GGA-PBE predicts that cubic NbC(001) surface (4.5 Å film) has an avg. NN distance rNN of 2.135 angstrom, a z_max − z_min of the slab's atomic positions of 2.242 angstrom and a minimum atomic pair distance r_min of 2.135 angstrom.
GGA-PBEsol predicts that cubic Mo(311) surface (Im3̄m, #229) (5.7 Å film) has an avg. NN distance rNN of 2.557 angstrom, a z_max − z_min of the slab's atomic positions of 4.755 angstrom and a minimum atomic pair distance r_min of 2.543 angstrom.
GGA-PBEsol predicts that rhombohedral CoNaOTe(112̄0) surface (R3m, #160) (6.5 Å film) (remark: doubtful: the cells may differ in a second way, such as a distortion that only some of them made, so their differences needn't come from the stated change) has an avg. NN distance rNN of 2.107 angstrom, a z_max − z_min of the slab's atomic positions of 7.590 angstrom and a minimum atomic pair distance r_min of 1.790 angstrom.
GGA-PBE gives CuPt-ordered GaAlAs₂(112̄0) surface (R3m, #160) (10.2 Å film) an avg. NN distance rNN of 2.472 angstrom, a z_max − z_min of the slab's atomic positions of 8.621 angstrom and a minimum atomic pair distance r_min of 2.445 angstrom.
r2SCAN+rVV10 predicts that a 2D slab of orthorhombic Mo₃WO₁₂ (Amm2, #38) (1 layer) has an avg. NN distance rNN of 1.794 angstrom, a thickness between the outermost atoms of 6.363 angstrom, an a-axis length of 3.749 angstrom and a cell length b of 7.440 angstrom.
GGA-PBEsol gives tetragonal Fe₂BaP₂(100) surface (I4/mmm, #139) (7.6 Å film) (remark: doubtful) an avg. NN distance rNN of 2.384 angstrom, a z_max − z_min of the slab's atomic positions of 5.855 angstrom and a minimum atomic pair distance r_min of 2.133 angstrom.
GGA-PBEsol predicts that hexagonal Ni₃Mo₂P(101̄0) surface (P6₃/mmc, #194) (4.1 Å film) has an avg. NN distance rNN of 2.318 angstrom, a z_max − z_min of the slab's atomic positions of 2.545 angstrom and a minimum atomic pair distance r_min of 2.230 angstrom.
GGA-PBEsol predicts that monoclinic NiPdSi₂(001) surface (P2₁/m, #11) (11.7 Å film) has an avg. NN distance rNN of 2.306 angstrom, a z_max − z_min of the slab's atomic positions of 10.44 angstrom and a minimum atomic pair distance r_min of 2.259 angstrom.
GGA-PBE gives rock-salt ZrN(110) surface (Fm3̄m, #225) (6.5 Å film) an avg. NN distance rNN of 2.179 angstrom, a z_max − z_min of the slab's atomic positions of 4.692 angstrom and a minimum atomic pair distance r_min of 2.161 angstrom.
GGA-PBE predicts that monoclinic Ta₆C₅Si(100) surface (C2/m, #12) (14.6 Å film) has an avg. NN distance rNN of 2.189 angstrom, a z_max − z_min of the slab's atomic positions of 12.76 angstrom and a minimum atomic pair distance r_min of 2.084 angstrom.
GGA-PBEsol predicts that orthorhombic Al₂GaLa₂As(010) surface (Imm2, #44) (8.7 Å film) has an avg. NN distance rNN of 2.682 angstrom, a z_max − z_min of the slab's atomic positions of 7.016 angstrom and a minimum atomic pair distance r_min of 2.447 angstrom.
r²SCAN predicts that wurtzite MgO(101̄0) surface (5.7 Å film) has an avg. NN distance rNN of 1.891 angstrom, a z_max − z_min of the slab's atomic positions of 3.655 angstrom and a minimum atomic pair distance r_min of 1.879 angstrom.
r²SCAN gives the (11-20) surface of MgSiO3 (R3c) (7.3 Å film) an avg. NN distance rNN of 1.722 angstrom, a z_max − z_min of the slab's atomic positions of 7.101 angstrom and a minimum atomic pair distance r_min of 1.600 angstrom.
PBE+D3(BJ) gives a 2D slab of monoclinic SnTiS₄ (C2/m, #12) (3 layers) an avg. NN distance rNN of 2.465 angstrom, a thickness between the outermost atoms of 14.26 angstrom and a mean interlayer distance of 5.661 angstrom.
PBE+D3(BJ) predicts that a sheet of AgAlCl4 (C2/m) (4 layers) has an avg. NN distance rNN of 2.390 angstrom, a thickness between the outermost atoms of 19.77 angstrom and a mean interlayer distance of 5.670 angstrom.
GGA-PBE predicts that monoclinic InSc₂Y₂N₅(100) surface (C2/m, #12) (4.8 Å film) has an avg. NN distance rNN of 2.091 angstrom, a z_max − z_min of the slab's atomic positions of 3.646 angstrom and a minimum atomic pair distance r_min of 2.025 angstrom.
GGA-PBEsol predicts that orthorhombic CuCoO₄(100) surface (Cmmm, #65) (12.1 Å film) has an avg. NN distance rNN of 1.816 angstrom, a z_max − z_min of the slab's atomic positions of 11.45 angstrom and a minimum atomic pair distance r_min of 1.692 angstrom.
GGA-PBE predicts that tetragonal BiLa₄Sb(100) surface (I4mm, #107) (7.0 Å film) has an avg. NN distance rNN of 3.324 angstrom, a z_max − z_min of the slab's atomic positions of 5.873 angstrom and a minimum atomic pair distance r_min of 3.245 angstrom.
GGA-PBEsol predicts that a film, in (0001) orientation, of Pb (about 15 Å thick, with Sb for the outermost Pb) has an avg. NN distance rNN of 3.307 angstrom, a thickness between the outermost atoms of 11.18 angstrom and a distance from a substituted site to the nearest host atom in the film of 3.273 angstrom.
r²SCAN predicts that tetragonal V₃B₂(100) surface (P4/mbm, #127) (11.4 Å film) has an avg. NN distance rNN of 2.042 angstrom, a z_max − z_min of the slab's atomic positions of 10.30 angstrom and a minimum atomic pair distance r_min of 1.727 angstrom.
GGA-PBE gives the (001) surface of Ta3Ge5Si (C2) (6.8 Å film) an avg. NN distance rNN of 2.661 angstrom, a z_max − z_min of the slab's atomic positions of 4.895 angstrom and a minimum atomic pair distance r_min of 2.554 angstrom.
GGA-PBEsol predicts that tetragonal Co₂BaAs₂(101) surface (I4/mmm, #139) (7.3 Å film) has an avg. NN distance rNN of 2.450 angstrom, a z_max − z_min of the slab's atomic positions of 6.231 angstrom and a minimum atomic pair distance r_min of 2.222 angstrom.
r²SCAN predicts that tetragonal CdBaAsF(100) surface (P4/nmm, #129) (6.6 Å film) has an avg. NN distance rNN of 2.609 angstrom, a z_max − z_min of the slab's atomic positions of 4.796 angstrom and a minimum atomic pair distance r_min of 2.535 angstrom.
GGA-PBEsol predicts that a (010)-oriented surface of sinoite (Si₂N₂O) (5.5 Å film) has an avg. NN distance rNN of 1.636 angstrom, a z_max − z_min of the slab's atomic positions of 4.232 angstrom and a minimum atomic pair distance r_min of 1.613 angstrom.